First-principles data

We ran r²SCAN+rVV10 on substitutional silicon at the Hf site in the 180° polarization domain wall lying on (100) in Pca2_1 Hf0.5Zr0.5O2 (defect in charge state 0 at (0, 0, 0) of the nonpolar parent phase's cell, one per 51 Å² of wall, cations ordered in alternate (001) layers, tetragonal pattern conserved, polar layers in registry) and found that its shortest bond of Si (at its best place at the wall) is 1.67 Å, its Bader charge of Si (at its best place at the wall) is 3.30 e, its shortest bond of Si (in its preferred domain) is 1.67 Å and its Bader charge of Si (in its preferred domain) is 3.30 e.
When the removal of one surface atom as YCl3(g) on OH-covered bixbyite-type Y2O3(111) with 3.1 nm⁻² bridge-bonded OH, after one-for-one Cl-for-OH exchange of 3.1 OH nm⁻² (surface unit cell of 1.94 nm²) is calculated with r²SCAN+rVV10 (remark: not checked against measurements; an upper bound), the removal energy (at the easiest site found, with any ligands taken from the surface) is 8.80 eV.
We ran HSE06 on r²SCAN geometries on a Zn atom (bonded to 5 O; 3.64 Å from the defect) at an O vacancy holding two H (charge 0; as two H on metals; the missing O was bonded to 3 In and 1 Zn; nearest metals In at 2.1 Å, In at 2.3 Å, Zn at 2.3 Å, In at 2.4 Å and Zn at 2.9 Å) in amorphous-phase InGaZnO4 (remark: such values missed their lab check; a learned potential made the glass; includes a lasting rearrangement of the glass) and found that its quadrupole coupling C_Q of ⁶⁷Zn is 29.9 MHz.
When the etch step (*Si)GeH2F + H2O(g) → *SiH + GeH2F(OH)(g) (H2O breaking the last Ge-Si back bond) on H-Si(111) surface with each top Si atom singly terminated (1.15 nm² supercell) is calculated with HSE06-D3(BJ)//r²SCAN+rVV10 (remark: r2SCAN+rVV10 missed its lab check on barriers), the activation barrier (from the adsorbed state) is 1.73 eV, the transition-state energy (relative to the separated reactants) is 1.46 eV and the reverse barrier (from the adsorbed products) is 1.39 eV.
We ran LC-ωPBE-D3(BJ)/SMD//B3LYP-D4 on the aqueous cleavage of the Si-O bond of SiF3-OSi(CH3)3 (a cluster model of a silylated oxide or low-k film) by HF with H3O⁺ (with 3 extra water molecules treated explicitly, 1 mol L⁻¹ preassembled etchant, via an associative pathway) (remark: this method missed its lab check) and found that its Gibbs energy of the reactant complex relative to the separated reactants (25 °C) is 37.7 kJ/mol, its Gibbs energy of the first transition state relative to the separated reactants (Si-F forms and H transfer, 25 °C) is 59.5 kJ/mol, its Gibbs energy of the first intermediate relative to the separated reactants (adduct, 25 °C) is 37.4 kJ/mol, its Gibbs energy of the second transition state relative to the separated reactants (H transfer, 25 °C) is 37.5 kJ/mol, its Gibbs energy of the second intermediate relative to the separated reactants (adduct, 25 °C) is 27.9 kJ/mol and its Gibbs energy of the third transition state relative to the separated reactants (Si-O forms, 25 °C) is 36.0 kJ/mol.
When imidazole adsorbed on W(110), with half a layer of O in threefold hollows (2×1) (adsorbed without dissociation, 0.88/nm²) is calculated with rev-vdW-DF2 (remark: at best metastable, as a reacted form is lower in r2SCAN+rVV10), the shortest bond from adsorbate N to surface W is 2.25 Å.
When a Si atom (bonded to 3 O at 1.62 to 1.65 Å and 1 Si at 2.62 Å; 1.4 Å from the defect's centre; 3.3 Å into the amorphous SiO2 from the interface) at an O vacancy (charge 0; 3.0 Å into the amorphous SiO2 from the interface) in a stack of SiO2 on Si0.75Ge0.25(001) strained to Si is calculated with r²SCAN ΔSCF on HSE06 geometries (remark: atoms' shifts narrowly missed their lab check; one small model of the interface; the alloy is an ordered stand-in; a final state kept from drawing electrons into an empty level; the frozen core made Si's shifts 12% too large in test molecules), the core-level Si 2p binding-energy shift (relative to the same atom without the defect) is -0.69 eV.
When gaseous InHBr2 (name: dibromohydridoindium) is calculated with binary-encounter-Bethe (BEB) theory on Hartree-Fock orbitals with an ωB97M-V threshold (remark: not checked against measurements), the total electron-impact ionization cross section at 100 eV is 11.5 Å², the total electron-impact ionization cross section at 200 eV is 8.89 Å², the total electron-impact ionization cross section at 500 eV is 5.19 Å² and the total electron-impact ionization cross section at 1000 eV is 3.15 Å².
When CHOH surface species on a NbSi2(10-12) slab with silicon termination is calculated with RPBE//rev-vdW-DF2 (remark: the same calculation in rev-vdW-DF2 missed its lab check; the surface itself rearranges), the formation energy (against CH4(g), H2O(g) and H2(g)) is 2.23 eV.
We ran optB88-vdW//rev-vdW-DF2 on the reaction Zn(C2H5)* + H* → Zn* + C2H6* on Ru(0001) precovered with 11.8 O per nm² (1.02 nm² cell) (remark: this method puts whole depositions too far uphill) and found that its reaction energy (each species adsorbed separately) is 0.07 eV.
We ran TASK on r²SCAN+rVV10 geometries on a parallel-plate capacitor of wurtzite-type Al0.67Sc0.33N(0001) with both Al(111) plates grounded (8 cation planes thick, ordered alloy with zigzag chains of the rarer cation, fcc Al strained to fit the film, abrupt single-domain model, with 1/3 N removed and 1/3 O added for each outermost cation at its top interface, polarized away from the top interface) (remark: not checked against measurements; an electrode reconstructed in the reference capacitor) and found that its shift of the top interface's electron barrier from the stoichiometric interface's is -0.12 eV.
When the surface reaction SiOC(CH3)(CHC(CH3)(O))(ads) → acac(ads) + Si(ads) on Mo(321) (acac: acetylacetonate) is calculated with r²SCAN+rVV10//rev-vdW-DF2 (remark: not checked against measurements), the reaction energy (each species adsorbed separately) is -0.75 eV.